We ran hybrid DFT (HSE06) on Cr3ReO8 (#65) and found that its band gap by HSE06 is 0.53 eV.
When Li3CrO4 (Pmn21) is calculated with r2SCAN+U, the energy of formation is -2.2 eV per atom.
We ran DFT-PBE on Rb2PdCl4 (P4/mmm) and found that its theoretical band gap is 1.6 eV.
We ran r2SCAN+U+rVV10 on Be2MnF6 (#15) and found that its volume is 12 Å³ per atom.
We ran DFT (r2SCAN) on La3Pt4Ge4 (Immm) and found that its density is 10.98 g/cm³, its energy above competing phases is 143 meV/atom, its cohesive energy is 5.54 eV/atom and its states at Fermi level is 0.42 per eV per atom.
We ran r2SCAN+U+rVV10 on VOI2 (#44) (remark: the magnetic order is undecided) and found that its net moment is 0.2 μB per atom.
We ran DFT-PBE on HfTaMo2 (Fm-3m) and found that its shear modulus is 52.3 GPa and its Young's modulus is 144 GPa.
We ran DFT (r2SCAN) on AuP (#142) and found that its net moment is 0.0 μB per atom.
When SrPuF6 (#225) is calculated with DFT (r2SCAN), the volume is 24 Å³ per atom.
We ran DFT (r2SCAN) on Ba2RhH5 (Pmn21) and found that its energy of formation is -0.6 eV per atom.
We ran hybrid DFT (HSE06) on Rb2SbBrCl4 (I4mm) and found that its theoretical least direct gap is 4.22 eV.
When Ag6V2O7 (R-3) is calculated with r2SCAN+rVV10, the energy of formation is -1.2 eV per atom.
When zirconium phosphite (Zr(HPO3)2) (#147) is calculated with r2SCAN+rVV10, the density is 3.08 g/cm³, the energy above competing phases is -28 meV/atom and the cohesive energy is 5.50 eV/atom.
When CdMnTe2 (#122) is calculated with r2SCAN+rVV10, the largest altermagnetic splitting is 0.16 eV and the lead of the best altermagnetic order over the best other is 12.1 meV per magnetic atom.
When Mn3Ni2PtAs3 (#119) is calculated with DFT (r2SCAN), the shear modulus is 39 GPa and the Young's modulus is 107 GPa.
We ran a learned potential (on structures that it relaxed and DFT didn't) on SrV2F6 (#70) (ion: Sr, by: vacancy, directions: 1) and found that its migration barrier for Sr by vacancies, by a learned potential is 1.15 eV.